## CrB4 (Pnnm), (001) surface, 5.7 Å film
LDA results
near-Fermi-level density of states (DOS, window half-width ≈ 0.2 eV): 0.499 states/eV per atom

## Zr3TaS8 (R-3m), sheet, 1 layer
HSE12 results
near-Fermi-level density of states (DOS, window half-width ≈ 0.2 eV): 0.350 states/eV per atom

## Zr₃NO (#148)
PBEsol results
near-Fermi-level density of states (DOS, window half-width ≈ 0.2 eV): 0.491 states/eV per atom
Voigt–Reuss–Hill shear modulus: 114.3 GPa
Hill Young's modulus EH: 288.2 GPa
single-crystal elastic constant C11: 359.3 GPa
single-crystal elastic constant C12: 107.8 GPa
single-crystal elastic constant C13: 133.1 GPa

## CaMnRuGe₂(100) (#119), 8.0 Å film
PBEsol results
near-Fermi-level density of states (DOS, window half-width ≈ 0.2 eV): 0.597 states/eV per atom
DOS spin polarization near EF: -21.96 %
highest spin moment of any atom: 3.274 μ_B

## Ti₄VGe₃(101) (#140), 11.1 Å film
LDA results
near-Fermi-level density of states (DOS, window half-width ≈ 0.2 eV): 1.080 states/eV per atom

## Zr₂NiGe₂(010) (#12), 7.9 Å film
r2SCAN results
near-Fermi-level density of states (DOS, window half-width ≈ 0.2 eV): 0.729 states/eV per atom

## La₆CSb₂ (#225)
r²SCAN+D3(BJ) results
near-Fermi-level density of states (DOS, window half-width ≈ 0.2 eV): 1.191 states/eV per atom

## Sc5CuZn4 (P4/mmm)
LDA results
near-Fermi-level density of states (DOS, window half-width ≈ 0.2 eV): 0.957 states/eV per atom

## NaCl-type DyS(110), 3.9 Å film
r2SCAN results
remark: not the ground state
near-Fermi-level density of states (DOS, window half-width ≈ 0.2 eV): 2.364 states/eV per atom
DOS spin polarization near EF: -73.09 %
highest spin moment of any atom: 4.301 μ_B

## FeRh₂Ge, film with its surfaces parallel to the (100) planes, about 8 Å thick (on the ordered crystal's own axes), with Ru for the outermost Fe
PBEsol results
near-Fermi-level density of states (DOS, window half-width ≈ 0.2 eV): 0.963 states/eV per atom
DOS spin polarization near EF: -6.95 %
highest spin moment of any atom: 3.010 μ_B

## Sc2IrPt (P4/mmm), (110) surface, 9.1 Å film
WC results
remark: doubtful
near-Fermi-level density of states (DOS, window half-width ≈ 0.2 eV): 0.613 states/eV per atom

## MgLaPdAg (#160)
r2SCAN results
near-Fermi-level density of states (DOS, window half-width ≈ 0.2 eV): 0.527 states/eV per atom
average vF: 5.409 10⁵ m/s

## Zr3NbBi (C2/m)
HSE06 results
near-Fermi-level density of states (DOS, window half-width ≈ 0.2 eV): 0.526 states/eV per atom

## MgInAl(100) (#129), 7.7 Å film
HSE12s results
remark: doubtful
near-Fermi-level density of states (DOS, window half-width ≈ 0.2 eV): 0.445 states/eV per atom

## Mn(111) (#223), 5.4 Å film
PBEsol results
remark: doubtful
near-Fermi-level density of states (DOS, window half-width ≈ 0.2 eV): 1.080 states/eV per atom
DOS spin polarization near EF: 7.13 %
highest spin moment of any atom: 3.303 μ_B

## NbRu3 (P63/mmc)
rMS-RPBEl results
near-Fermi-level density of states (DOS, window half-width ≈ 0.2 eV): 1.335 states/eV per atom